Calculated properties

With vdW-DF-cx, we obtain for ZrAl$_2$ (space group P6/mmm, hexagonal) a V/N of 18 Å3/atom.
Calculations on CoPd3 (space group P4/mmm) (+1% biaxial strain in the (001) plane) with SOGGA yield an average DOS within approximately ±0.2 eV of the Fermi level of 1.042 states/eV per atom, a mean Fermi velocity ⟨v$_F$⟩ of 3.448 10⁵ m/s, a spin polarisation of the electronic states near the Fermi level of -55.38 %, a highest spin magnetic moment among all atomic sites of 2.043 Bohr magnetons and a mean biaxial stress (tension positive) of 2.065 GPa. Experimentally, unstrained CoPd3 (phase not stated) has an ordered moment of 2 μB (for Co, neutron diffraction).
Calculations on KTlO$_2$ (space group P$\bar{3}$m1, trigonal) with r2SCAN (remark: without LO-TO splitting) yield a top zone-centre optical mode of 427 1/cm.
Calculations on Li3Ag3In2Al4Se12 (space group I-4) with M06-SX (remark: doubtful: it includes the strain energy of another functional's geometry) yield a mixing energy relative to Ag$_3$InAl$_2$Se$_6$ and Li$_3$InAl$_2$Se$_6$ in the I$\bar{4}$ structure of -3.783 meV atom⁻¹.
With HISS, we obtain for BaSrS2O6 (space group R-3) (on the lattice of BaSrSe2O6) a computed band gap of 6.3 eV.
With r2SCAN+D3(BJ), we obtain for RbLiSnCl$_6$ (space group P312, trigonal) (remark: doubtful) a harmonic average of the effective mass of holes over crystal directions of 5.470 m₀.
Calculations on Be2SSe (space group I-42d) (at 12 GPa) with r2SCAN yield a lowest optical phonon frequency at Γ (imaginary shown as negative) of 166.7 1/cm, an average high-frequency dielectric constant of 5.482, a n$_{avg}$ (long-wavelength limit, mean over directions) of 2.341 and a linear birefringence (e-ray index minus o-ray index) of 0.000.
Calculations on Sr$_4$NiPtCu$_2$P$_4$ (space group Imm2, orthorhombic) with r2SCAN-L (remark: doubtful) yield an average DOS within approximately ±0.4 eV of the Fermi level of 0.331 states/eV per atom.
With PET-MAD-S 1.6 (machine-learned potential), we obtain for Ta$_3$Ir$_5$ (space group Amm2, orthorhombic) (at 3 GPa) a V/N of 15 Å3/atom.
With MACE-MPA-0 (machine-learned potential), we obtain for In$_2$AlAs$_2$Sb (space group P3m1, trigonal) an elastic tensor component C$_{44}$ of 17.76 GPa, a Poisson's ratio (Hill) of 0.317, an empirical-model Hv of 3.073 GPa, an isotropic aggregate V$_P$ of 3.920 km/s, a S-wave velocity of the polycrystalline material of 2.030 km/s and a Debye characteristic temperature from elastic data of 218.7 K.
Calculations on CaZr$_2$Ir$_2$ (space group I4/mmm, tetragonal) (+1.5% isotropic strain within the (001) plane) with PET-OMAD-S (machine-learned potential) yield an energy difference ΔE with respect to the unstrained lattice of 4.144 meV atom⁻¹ and a mean biaxial stress (tension positive) of 2.017 GPa.
With r2SCAN, we obtain for YCuMnGe2 (space group I-4m2) (+1.5% uniaxial strain along [110], other dimensions held) an average DOS within approximately ±0.2 eV of the Fermi level of 0.399 states/eV per atom, a spin polarisation of the electronic states near the Fermi level of -36.46 %, a highest spin magnetic moment among all atomic sites of 3.680 Bohr magnetons, an energy difference ΔE with respect to the unstrained lattice of 1.953 meV atom⁻¹ and a σ (uniaxial, tension positive) of 2.365 GPa.
With HSE06, we obtain for Ca$_2$CuAl$_7$ (space group P4mm, tetragonal) a ΔE$_f$ of -0.3 eV per atom.
Calculations on Cd$_2$SnPbPAs$_3$ (space group P1, triclinic) with PBEsol yield a lowest optical phonon frequency at Γ (imaginary shown as negative) of 39.96 1/cm.
With r2SCAN+rVV10, we obtain for Fe$_2$BiSbO$_8$ (space group Immm, orthorhombic) (+2.4% [100] uniaxial strain) a V/N of 12 Å3/atom.
With r2SCAN, we obtain for Li$_3$Cl$_2$At (space group Imm2, orthorhombic) (remark: without LO-TO splitting) a top zone-centre optical mode of 376 1/cm.